Computed values

BN (P63/mmc) by rVV10 → calculated band gap Eg 3.58 eV [experimental value: band gap 5.9 eV (hexagonal)]
Cr2PCl (P-4m2) by PBE (remark: without LO-TO splitting) → top zone-centre optical mode 374 cm-1
Ti3Ta5C4 (P3m1) by PET-OMat-S (machine-learned potential) → minimum optical phonon frequency ω_min at the Γ point (imaginary modes negative) 17.94 cm-1
Li2FeO3 (C2/m), (001) biaxial strain, ε = -2% by PET-OMat-S (machine-learned potential) → mean atomic volume 8.6 Å3/atom
RuNiSi4 (R-3m) by r²SCAN (remark: doubtful: it includes the strain energy of another functional's geometry) → formation energy from the elements -0.33 eV/atom
Al3As2Sb (Imm2), (001) biaxial strain, ε = +2% by PBEsol (remark: doubtful) → static dielectric constant 12.7
tetragonal PbTiO3, uniaxial strain ε = -1.2% along [100] by GW (G₀W₀@PBE) → calculated lowest direct bandgap 4.308 eV
NbW2ReSe8 (P3m1) by PBE+D3(BJ) → N(E) within ~0.4 eV of EF 0.383 states/eV per atom, near-EF spin polarization 11.63 %, maximum local spin moment 0.461 μ_B